Calculated properties

## Co3AuSi6 in R-3m
PBE results
formation energy per atom: -0.38 eV/atom

## RuCo3PtSi10 in Imm2
rSCAN results
remark: doubtful: it includes the strain energy of another functional's geometry
formation energy per atom: -0.37 eV/atom

## vanadium dioxide(R), (001)-layered antiferromagnetic order
r²SCAN results
remark: doubtful: it includes the strain energy of another functional's geometry
ΔE with respect to the FM-initialized state: 171.4 meV per V atom

## cubic perovskite cesium germanium tribromide
LDA results
average electron effective mass: 0.07 m₀

## galena (PbS) in Fm-3m, +1.5% biaxial strain in the (001) plane
r²SCAN results
min. optical phonon freq. at Γ (imag. as negative): -45.64 cm-1

## SiGe2C in P-4m2
SCAN results
electronic DOS in a window of about ±0.2 eV centered on the Fermi energy: 0.050 states/eV per atom

## Hf3ZrO8 in P-4m2
r²SCAN results
computed minimum direct band gap: 4.950 eV

## monoclinic niobium ditelluride in C2/m, +1.6% biaxial (001) strain at constant perpendicular cell length
optB86b-vdW results
electronic DOS in a window of about ±0.2 eV centered on the Fermi energy: 0.437 states/eV per atom

## LiMg14Sn in Amm2
SevenNet-0 (machine-learned potential) results
formation energy per atom: -0.04 eV/atom

## CdSn5O6 in Cmm2
rVV10 results
average volume per atom: 18.1 Å^3/atom

## NbMoSe2Te2, atomically thin sheet
PBE results
electronic DOS in a window of about ±0.2 eV centered on the Fermi energy: 0.472 states/eV per atom

## 2H-CuGaO2 in P63/mmc, +2% biaxial strain in the (0001) plane
r2SCAN+D3(BJ) results
strain energy: 8.082 meV atom⁻¹
mean in-plane stress σ∥ (positive = tensile): 5.801 GPa